1. adsorbate-free Cu(100), surface Cu atom (bonded to 8 Cu, and to Ru of the adsorbate; level with the adsorbate-free surface's top heavy atom; one of 3 alike) beside intact adsorbed Ru(EtCp)2, coverage 0.99 × 10¹⁴ cm⁻²: PBEsol ΔSCF on r²SCAN+rVV10 geometries (remark: its lab check passed, but had no case like this; partly dissociated, with a bond stretched by over 18%) E<sub>B</sub>(Cu 2p3/2) (E<sub>F</sub> = 0, calibrated to one experimental line) 932.49 eV, Cu 2p3/2 core-level shift with respect to the substrate line -0.32 eV